First-principles data

monoclinic Hf4NiCuP2 [Pm] was studied in r2SCAN meta-GGA, where its mean interband ε″ (800–2500 nm) equals 29.
Within r2SCAN meta-GGA, monoclinic Pd6ZnIn3 [P21/m] is found to have a N(EF) of 0.33 per eV per atom.
Within r2SCAN meta-GGA, orthorhombic Y2Co5Ge4 [Fmmm] is found to have an Y 4d PDOS at EF (states/eV/Y atom) of 0.51, a Co 3d PDOS at EF (states/eV/Co atom) of 0.45, a Ge 4s PDOS at EF (states/eV/Ge atom) of 0.015 and a Ge 4p PDOS at EF (states/eV/Ge atom) of 0.20.
Within r2SCAN meta-GGA, trigonal Ti8Ge2C3N3 [P-3m1] is found to have a Re εr at 633 nm wavelength of -6.3 and an Im(ε) at 633 nm of 26.